DFT results

## Al<sub>3</sub>InPSb<sub>3</sub> (Pmm2)
r²SCAN results
E<sub>form</sub>: -0.31 eV atom⁻¹

## Mg<sub>2</sub>O<sub>5</sub>Zn<sub>3</sub> (I-4m2)
rigid-ion Morse (force field) results
K<sub>0</sub>: 138 GPa

## HfO<sub>3</sub>Zn (R3c)
PBEsol+U results
calculated min. direct gap: 3.685 eV

## Ag<sub>3</sub>Ge (Pm-3m)
HSE06 results
calculated VBM–CBM gap: 0.00 eV

## MoPt3 (Pm-3m), on the lattice of CrPt3
LDA results
remark: doubtful; without LO-TO splitting
maximum zone-center phonon frequency (no LO-TO splitting): 199 cm-1

## Al<sub>4</sub>CdSSb<sub>4</sub> (R3m)
HISS results
electron effective mass: 0.20 m_e

## GePt<sub>8</sub>Sn (C2/m)
HSE06 results
mean density of states in a window of roughly ±0.2 eV centred on E<sub>F</sub>: 0.371 states/eV per atom

## MgZnIn4O8 (R3m)
GGA-PBEsol results
remark: without LO-TO splitting
maximum zone-center phonon frequency (no LO-TO splitting): 636 cm-1

## HfS<sub>3</sub>SeSn (Pm)
HSE06+D3(BJ) results
electron effective mass: 0.36 m_e

## GaNb (Cmcm), -1.5% equibiaxial strain in (010), other strain components zero
GGA-PBEsol results
remark: doubtful: the average over energy may be far from the value at the Fermi level itself, and can even change the other way
mean density of states in a window of roughly ±0.2 eV centred on E<sub>F</sub>: 0.257 states/eV per atom

## FeNbO<sub>4</sub> (Cmmm)
LDA results
remark: not the ground state
mean density of states in a window of roughly ±0.2 eV centred on E<sub>F</sub>: 0.410 states/eV per atom
DOS spin polarization near E<sub>F</sub>: -37.93 %
maximum local spin moment: 3.740 Bohr magnetons

## CdSe<sub>2</sub>Te<sub>2</sub>Zn<sub>3</sub> (Pm), under biaxial strain of -1.2% in the (010) plane
HSE06 results
remark: without LO-TO splitting
maximum zone-center phonon frequency (no LO-TO splitting): 213 cm-1